film of CrB(010) on CdZnTe2(100) [zincblende (110)]
functional: r2SCAN+rVV10 with HSE06 band edges
remark: this method failed a lab check: a barrier's change between two metals on one substrate
n-type barrier height: 0.49 eV
p-type barrier height: 1.04 eV

film of ZrSi2(010) on ErAuSn(110)
functional: r2SCAN+rVV10
remark: this method failed a lab check: work of separation
work of separation per unit area: 2.52 J/m²

Zr2Rh/Si(111) Schottky junction
functional: r²SCAN
interfacial energy: -0.49 J/m²

film of HfTe2(0001) on CdGeAs2(110)
functional: r2SCAN+rVV10
shortest distance across the interface: 3.56 Å
dipole potential step across the interface: -0.01 eV

MgGeP2(001)/AlGaAs2(001) [zincblende (100)] heterostructure
functional: r2SCAN+rVV10
remark: not checked against measurements
valence band discontinuity ΔE_v (positive if higher in the film): -0.37 eV
conduction band discontinuity ΔE_c (positive if higher in the film): -0.06 eV

amorphous Ho0.9Si0.1O1.55–GaN interface
functional: r2SCAN with hybrid band edges
remark: a learned potential made the glass; this method failed a lab check: barrier for electrons; 4f levels left out
electron barrier height: 1.685 eV

Ge/Al0.0625Ga0.9375As on Zn0.625Mg0.375Se(110)
functional: HSE06 + SOC
remark: this method failed a lab check: barrier for electrons
conduction band discontinuity ΔE_c (positive if higher in the second layer): 0.049 eV

P63/mcm Y5Ge3(0001) on P63/mmc Ru(0001)
functional: r2SCAN+rVV10
work of separation per unit area: 3.22 J/m²
shortest distance across the interface: 2.45 Å
interfacial contact potential: -1.75 eV

film of Fe(111) on TlErS2(0001)
functional: r2SCAN+rVV10
remark: this method failed a lab check: work of separation
work of separation per unit area: 1.09 J/m²

KNbO3/La0.5Bi0.5Al0.25Sc0.75O3 heterostructure, (001) orientation, at the in-plane lattice constant of SrZr0.25Hf0.75O3
functional: a dielectric-dependent hybrid + SOC
remark: this method failed a lab check: barrier for electrons
conduction band discontinuity ΔE_c (positive if higher in the second layer): 1.815 eV

cubic ZnS(100)/AlP(100) heterostructure, coincidence cell 2
functional: HSE
remark: this method missed its lab check
conduction band discontinuity ΔE_c (positive if higher in the film): 0.88 eV

film of AlGaN2(010) [wurtzite (10-10)] on LiTa3O8(010)
functional: r2SCAN+rVV10
work of separation per unit area: 2.06 J/m²
shortest distance across the interface: 1.94 Å
dipole potential step across the interface: 0.08 eV

Nb(110)/YF3(010) interface
functional: r2SCAN+rVV10
interface distance d_int: 2.30 Å

amorphous La0.9Ti0.1O1.55–GaP interface
functional: r2SCAN with hybrid band edges
remark: a learned potential made the glass; this method failed its lab check
electron barrier height: 1.304 eV
hole barrier height: 1.574 eV

film of HfH2(101) on Ba2ZrO4(001)
functional: r2SCAN+rVV10 with HSE06 band edges
remark: this method failed a lab check: a barrier's change between two metals on one substrate
n-type barrier height: 0.24 eV
p-type barrier height: 4.37 eV

RbSmSe2(10-14)/InGaAs2(100) [zincblende (110)] heterostructure
functional: r2SCAN+rVV10 with HSE06 band edges
remark: 4f levels left out
valence band discontinuity ΔE_v (positive if higher in the film): -0.80 eV
conduction band discontinuity ΔE_c (positive if higher in the film): 1.16 eV

film of ZrSi2(021) on AlInP2(112) [zincblende (110)]
functional: r2SCAN+rVV10 with HSE06 band edges
remark: this method failed a lab check: a barrier's change between two metals on one substrate
n-type barrier height: 0.73 eV
p-type barrier height: 1.46 eV

PtSi on 3C-SiC(110)
functional: r²SCAN
interfacial energy: 1.72 J/m²

I-4 Ni3P(100) on Pca21 PtGeSe(010)
functional: r2SCAN+rVV10
shortest distance across the interface: 2.19 Å
dipole potential step across the interface: -0.37 eV

Ge/Si0.75Ge0.21875Sn0.03125 heterostructure, (001) orientation, at the in-plane lattice constant of Ge
functional: HSE06 + SOC
conduction band discontinuity ΔE_c (positive if higher in the second layer): -0.530 eV
valence band discontinuity ΔE_v (positive if higher in the first layer): 0.389 eV
theoretical band gap E_g of the first layer: 0.716 eV
theoretical band gap E_g of the second layer: 0.574 eV

AlxGa1−xN (x = 0.0625)/AlxGa1−xN (x = 0.3125) heterostructure, (0001) orientation, at the in-plane lattice constant of GaN
functional: HSE06 + SOC
conduction band discontinuity ΔE_c (positive if higher in the second layer): 0.271 eV
theoretical band gap E_g of the first layer: 3.346 eV
theoretical band gap E_g of the second layer: 3.795 eV

Ag(001)/SrF2(111) interface
functional: r2SCAN+rVV10
remark: this method failed a lab check: a work of adhesion's change between two substrates
interface separation energy: 0.43 J/m²
work of adhesion W_ad (at most 2γ_metal): 0.43 J/m²
contact angle (CA): 132 °

ZnGa2S4(100)/WO3(001) heterostructure
functional: r2SCAN+rVV10 with HSE06 band edges
valence band discontinuity ΔE_v (positive if higher in the film): -0.61 eV
conduction band discontinuity ΔE_c (positive if higher in the film): 1.30 eV

film of ScAl3(110) on cubic BN(110)
functional: r2SCAN+rVV10 with HSE06 band edges
remark: this method failed a lab check: a barrier's change between two metals on one substrate
n-type barrier height: 2.48 eV
p-type barrier height: 3.31 eV

film of HgCdO2(100) on hexagonal CdSe(10-10)
functional: r2SCAN+rVV10
work of separation per unit area: 0.54 J/m²
shortest distance across the interface: 2.28 Å
dipole potential step across the interface: -0.61 eV

Ir(001)/tetragonal zirconia-type HfO2(001) interface
functional: r2SCAN+rVV10
remark: this method failed a lab check: a work of adhesion's change between two substrates
interface separation energy: 1.82 J/m²
work of adhesion W_ad (at most 2γ_metal): 1.82 J/m²
contact angle (CA): 119 °

nitrogen replacing silicon at the interface between type-A NiSi2(111) and Si(111), 1.95 x 10^14 cm^-2
functional: HSE
remark: another sort of site lies lower; an idealized interface; the same calculation in r2SCAN failed its lab check
impurity energy at the interface relative to the Si interior: -0.87 eV
segregation energy from bulk NiSi2: -1.27 eV
transfer energy from bulk Si to bulk NiSi2: 0.40 eV
change in n-type Schottky barrier height (doped − undoped): -0.06 eV

AgMg(110)/Ta-terminated Ta2B(001) interface
functional: r2SCAN+rVV10
interface separation energy: 2.96 J/m²
work of adhesion W_ad (at most 2γ_metal): 2.18 J/m²
contact angle (CA): 0 °
interface distance d_int: 2.50 Å

F-43m InSb(110) on F-43m CdTe(110)
functional: HSE
remark: this method missed its lab check
conduction band discontinuity ΔE_c (positive if higher in the film): -0.45 eV

VIr3/AlGaSb2(001) Schottky junction
functional: r2SCAN with HSE06 band edges
remark: this method failed its lab check
n-type barrier height: 0.72 eV
p-type barrier height: 0.13 eV

amorphous Zn0.9Y0.1O0.64N0.27–GaN interface
functional: r2SCAN with hybrid band edges
remark: a learned potential made the glass
hole barrier height: -0.042 eV

film of Mg3Sb2(10-11) on CaMg2Bi2(0001)
functional: r2SCAN+rVV10
work of separation per unit area: 0.95 J/m²
shortest distance across the interface: 2.85 Å
dipole potential step across the interface: 0.15 eV